crystal, system, theory, remark, estimated kinetic energy of outward center-of-mass motion of escaped SiH3 for a recoil of 8.292 eV [eV], estimated kinetic energy of outward center-of-mass motion of escaped SiH3 for a recoil of 9.252 eV [eV], estimated kinetic energy of outward center-of-mass motion of escaped SiH3 for a recoil of 11.52 eV [eV]
H-capped Si(110) (one H per top Si) after extra H uptake of 9.6 per nm², "recoil ejection of SiH3 from the surface, kick along the outward normal to the group SiH3 as a whole, which has 1 Si-Si bond to the surface and whose Si lies 2.44 Å below the highest atom, 1.25 nm² cell at 0 K", r²SCAN molecular dynamics, not checked against measurements, 1.67, 4.00, 7.07